DFT results

Within PBEsol on HSE06 geometries, an Ir_Ga center in zinc blende gallium arsenide (charge +1, spin 1/2, about C3v symmetry, nucleus: Ir with 4 As at 2.38 to 2.40 Å, part of the defect and with the most spin) (remark: transition-metal guests' couplings missed their lab check; sensitive to the k-mesh; much of the isotropic part may be the PAW potential's error; the PAW potential made test molecules' isotropic parts too large; the orbital term is left out, and may be large; the isotropic part lacks core polarization) is found to have a Fermi contact hyperfine coupling of ¹⁹³Ir of -8.68 MHz.
An Ir_Ga center in hexagonal gallium nitride (charge 0, spin 1, about Cs symmetry, nucleus: Ir with 4 N at 2.02 to 2.13 Å, part of the defect and with the most spin) was studied in PBEsol on HSE06 geometries (remark: transition-metal guests' couplings missed their lab check; much of the isotropic part may be the PAW potential's error; the PAW potential made test molecules' isotropic parts too large; the orbital term is left out, and may be large; the isotropic part lacks core polarization), where its Fermi contact hyperfine coupling of ¹⁹³Ir equals -28.9 MHz.